Simulation summary

crystal, space group, system, method, remark, result
TiCo2Al, Imm2, -, PBEsol, -, "density of electronic states g(E) within roughly 0.2 eV on either side of the Fermi level 0.639 states/eV per atom; Fermi-surface average of vF 2.784 10⁵ m/s; Voigt–Reuss–Hill shear modulus 46.05 GPa; isotropic Young's modulus in the Voigt–Reuss–Hill (VRH) scheme 127.6 GPa; Poisson's ratio (Voigt–Reuss–Hill average) 0.386; speed of sound (longitudinal, polycrystalline) 6.119 km s⁻¹"
MnRh3Ga2, P-3m1, "(11-20)-oriented surface, film 8.5 angstroms in thickness", r2SCAN, -, density of electronic states g(E) within roughly 0.2 eV on either side of the Fermi level 0.491 states/eV per atom; degree of spin polarisation around EF 12.96 %; max. atomic spin moment ms 4.117 μB
AlB2-type GdB2, -, "(11-20)-oriented surface, film 6.5 angstroms in thickness", HSE06, -, density of electronic states g(E) within roughly 0.2 eV on either side of the Fermi level 0.372 states/eV per atom; degree of spin polarisation around EF 3.77 %; max. atomic spin moment ms 7.106 μB
Ta2C, P-31m, "(11-20)-oriented surface, film 10.7 angstroms in thickness", HSE06, -, density of electronic states g(E) within roughly 0.2 eV on either side of the Fermi level 0.475 states/eV per atom
Sn3Sb2As, I4/mmm, "(110)-oriented surface, film 12.0 angstroms in thickness", PBEsol, -, density of electronic states g(E) within roughly 0.2 eV on either side of the Fermi level 0.410 states/eV per atom
Zr2Sn, Pnma, "(100) surface, 8.9 Å film", PBEsol, -, density of electronic states g(E) within roughly 0.2 eV on either side of the Fermi level 1.205 states/eV per atom
TbAu2Si2, I4/mmm, "(100) surface, 6.4 Å film", PBEsol, -, density of electronic states g(E) within roughly 0.2 eV on either side of the Fermi level 1.918 states/eV per atom; degree of spin polarisation around EF -74.05 %; max. atomic spin moment ms 5.830 μB
Sr3Au4Al2, C2/m, "(010)-oriented surface, film 6.9 angstroms in thickness", PBEsol, -, density of electronic states g(E) within roughly 0.2 eV on either side of the Fermi level 0.640 states/eV per atom
Heusler YCu2In, -, -, HSE06, -, density of electronic states g(E) within roughly 0.2 eV on either side of the Fermi level 0.266 states/eV per atom; Fermi-surface average of vF 8.180 10⁵ m/s
CaLaPd4Ga2, P-6m2, "(11-20)-oriented surface, film 4.4 angstroms in thickness", PBEsol, -, density of electronic states g(E) within roughly 0.2 eV on either side of the Fermi level 0.576 states/eV per atom
PdAl3, Pnma, "(100)-oriented surface, film 10.1 angstroms in thickness", PBEsol, "doubtful: the cells may differ in a second way, such as a distortion that only some of them made, so their differences needn't come from the stated change", density of electronic states g(E) within roughly 0.2 eV on either side of the Fermi level 0.336 states/eV per atom
MgHfZrZn, P4mm, "(110) surface, 4.4 Å film", r2SCAN, -, density of electronic states g(E) within roughly 0.2 eV on either side of the Fermi level 1.161 states/eV per atom